{"formula": "CrB-type tantalum monoboride", "xc": "rev-vdW-DF2", "remark": "not checked against measurements", "E_f [eV per atom]": -0.8}
{"formula": "Nb3B4", "sg": "Immm", "xc": "r2SCAN+rVV10//rev-vdW-DF2", "remark": "not checked against measurements", "E_f [eV per atom]": -0.9}
{"formula": "Zr2Si", "sg": "I4/mcm", "experiment": "formation enthalpy = -210 kJ/mol (298 K)", "xc": "RPBE//rev-vdW-DF2", "E_f [eV per atom]": -0.8}
{"formula": "dinickel silicide", "sg": "Pnma", "experiment": "formation enthalpy = -33.6 kcal/mol, or -0.486 eV/atom (298 K)", "xc": "r2SCAN meta-GGA", "E_f [eV per atom]": -0.5}